{"compound": "Cs4NaLiSb2Cl12", "space_group": "I4/mmm", "method": "DFT-PBEsol", "E_f [eV/atom]": -1.60}
{"compound": "CrB-type vanadium monoboride", "lab value": "formation enthalpy = -138.49 kJ/mol, or -0.71768 eV/atom (298 K)", "method": "DFT-r2SCAN", "remark": "doubtful: it includes the strain energy of another functional's geometry", "E_f [eV/atom]": -0.90}